DFT results

We ran r²SCAN on layered perovskite O4Sr2Ti (remark: the highest of several in any direction) and found that its νLO(Γ) is 727 cm⁻¹.